DFT results

GaAs in F-43m (under a constant hydrostatic pressure of 8 GPa, in tension along [100], other stresses relaxed, stress and strain counted from the hydrostatic state) was studied in r²SCAN (remark: past the first instability in r2SCAN), where its distance between the Ga-As neighbours that the load stretches most (at 27.5% tensile strain) equals 2.521 Å, its distance between the Ga-As neighbours that the load stretches most (at 28.7% tensile strain) equals 2.528 Å, its distance between the Ga-As neighbours that the load stretches most (at 30% tensile strain) equals 2.534 Å and its distance between the Ga-As neighbours that the load stretches most (at 32.5% tensile strain) equals 2.541 Å. A boron-for-barium substitution (B_Ba) in tetragonal barium titanate in P4mm, #99 (with the pure elements as reservoirs) was studied in rev-vdW-DF2 with HSE06 band edges (remark: the perfect host is probably unstable at 0 K; not checked against measurements), where its formation energy with Fermi level in mid gap equals 2.95 eV and its most stable charge with Fermi level in mid gap equals 1 e. An aluminum-for-indium substitution (Al_In) in bixbyite indium oxide (in its lowest form at each charge) was studied in HSE (remark: not checked against measurements), where its relaxation volume (charge 0) equals -11.8 Å³, its slope of the formation energy with tensile biaxial strain in the (001) plane (charge 0) equals 129 meV/%, its slope of the formation energy with tensile strain under uniaxial stress along [110] (charge 0, minimum over orientations) equals 33 meV/% and its slope of the formation energy with tensile strain under uniaxial stress along [110] (charge 0, maximum over orientations) equals 54 meV/%. Within BEEF-vdW on rescaled rev-vdW-DF2 geometries, Br in place of one N atom 2.1 Å below the TiN(100) surface (remark: the same calculation in rev-vdW-DF2 missed its lab check on pure metals; run without spin, though it may be magnetic) is found to have a substitution energy (Br taken from gaseous HBr minus ½ H2, N returned to gaseous NH3 minus 3/2 H2) of 6.83 eV and a segregation energy (from the like site 4.3 Å deep, negative if this site is favored) of 0.46 eV. Within r²SCAN+rVV10, SiMe4 adsorbed on bare monoclinic HfO2(-111) (coverage 0.76 per nm², intact) is found to have a deformation energy of the surface of 0.08 eV, a deformation energy of the adsorbate of 0.07 eV, an interaction energy of the deformed adsorbate and surface of -0.85 eV and a nonlocal dispersion term of the adsorption energy of -0.40 eV. thermal ALD of Mo on Mo(321) from Mo((CH3)3CN)2(N(CH3)2)2, then HCOOH (doses: 10 Pa for 2 s then 100 Pa for 10 s, with 5 s purges) was studied in a mean-field microkinetic model on optB88-vdW//rev-vdW-DF2 (worse than guessing on published processes) (remark: this model missed its lab check; every site acts as a step edge in the model; the model has no sink for the precursor's carbon, so any that stays limits growth; saturation is unsure, as dense layers rebuild the surface), where its lowest temperature of the ALD window (scanned from 50 to 400 °C) equals 375 °C. Within ωB97M-V//ωB97X-D3(BJ), the gas-phase dissociation GaH2(OSiMe3)⁺ → GaH2⁺ + OSiMe3 (remark: not checked against measurements) is found to have a dissociation energy at 0 K of 2.76 eV. the O-site N dopant in amorphous InGaZnO (In/Ga/Zn = 4/1/1) (at an O site originally bonded to Zn at 2.02 Å, In at 2.16 Å, In at 2.16 Å, In at 2.39 Å, Fermi level at the conduction band minimum, against ½N2 and ½O2) was studied in HSE06 (relaxed in HSE06) (remark: a learned potential made the glass; not checked against measurements, and a related check on crystals missed; one site in one model), where its formation energy (charge +1) equals 5.53 eV, its formation energy (charge 0) equals 4.73 eV and its formation energy (charge -1) equals 4.09 eV. Within r²SCAN+rVV10, (3-aminopropyl)triethoxysilane adsorbed on α-cristobalite SiO2(101) with 2.4 OSiMe3 and 2.4 OH per nm² (coverage 0.61 per nm², intact) (remark: one of several forms of this termination) is found to have a net Bader charge on the adsorbate of 0.09 e and a vacuum level shift on adsorption of -0.22 eV. Within HSE06 on r²SCAN geometries, a Ga atom (bonded to 4 O; 3.08 Å from the defect) at interstitial H (charge -1; as H on metal; nearest metals Zn at 1.6 Å, In at 2.0 Å, Ga at 2.9 Å, Ga at 3.1 Å and In at 3.3 Å) in low-density non-crystalline InGaZnO₄ (mass density 5.24 g/cm³) (remark: such values missed their lab check; a learned potential made the glass; usually not the lowest form at this charge) is found to have a quadrupole coupling C_Q of ⁷¹Ga of 13.6 MHz. Within a collision-limit estimate on CCSD(T)//PBE0-D3(BJ), the gas-phase reaction Nb(CF3)Cl4 → NbCl4 + CF3 (remark: not checked against measurements) is found to have a log10 of an upper bound on the high-pressure rate constant in s⁻¹ (200 °C) of 3.3, a log10 of an upper bound on the high-pressure rate constant in s⁻¹ (300 °C) of 6.0 and a log10 of an upper bound on the high-pressure rate constant in s⁻¹ (400 °C) of 7.9. inverse perovskite Ca₃TlN (r2SCAN structure) was studied in HSE, where its mean Fermi velocity equals 6.25 ×10⁵ m/s. Within r²SCAN+rVV10, the reaction C3H9OSi* + H2 → C3H10OSi + H* at a full inhibitor layer of (dimethylamino)trimethylsilane (bound by SiMe3(NMe2) + H* → SiC3H9* + C2H7N; 3.0 per nm²) on m-ZrO₂(-111) hydroxylated with 4.5 bridging OH nm⁻² (1.33 nm² cell) (remark: this method missed its lab check on layers' densities and losses; a higher saddle may lie on the way; a lower path may exist) is found to have an activation barrier (from the adsorbed state) of 1.13 eV and a transition-state energy (relative to the separated reactants) of 1.10 eV. Within PBEsol on HSE06 geometries, an antimony-for-nitrogen substitution (Sb_N) in GaN (gallium nitride) (charge +1, spin 1/2, about C1 symmetry, nucleus: Ga with 3 N at 1.92 to 1.94 Å and 1 Sb at 2.41 Å, 2.41 Å from the atom with the most spin) is found to have a quadrupole coupling eQVzz/h of ⁶⁹Ga of 17.4 MHz and a net spin on the atom (in its Voronoi cell) of 0.020 electrons. The reaction RuCpEt(CO)2 → C9H9O2Ru* + H* (by C-H scission; RuCpEt(CO)2 = dicarbonyl(cyclopentadienyl)(ethyl)ruthenium) on native copper oxide modeled as Cu₂O(100) with 5.6 bridging OH nm⁻² (1.43 nm² cell, gas at 10 Pa) was studied in transition-state theory on HSE06-D3(BJ)//r²SCAN+rVV10 (remark: r2SCAN+rVV10 missed its lab check on sticking probabilities; with estimated vibrations), where its log10 of the rate constant of the reaction from the adsorbed state in s⁻¹ (250 °C) equals 0.1. Within r²SCAN, a Ga atom (neighbours O at 1.86, 1.87 and 1.88 Å; H at 1.55 Å; nearest metal Ga at 2.81 Å; 1.55 Å from the defect) at an O vacancy holding one H (charge +1; as H on metal; the missing O was bonded to 3 Ga; nearest metals Ga at 2.0 Å, Ga at 2.4 Å, Ga at 2.5 Å, Ga at 3.1 Å and Zn at 3.5 Å) in amorphous GaZnO_x (Ga/Zn = 5/1) (remark: such values missed their lab check; a learned potential made the glass; the sign means little, as η is near 1) is found to have a quadrupole coupling C_Q of ⁷¹Ga of -27.6 MHz and a field-gradient asymmetry η of 0.93.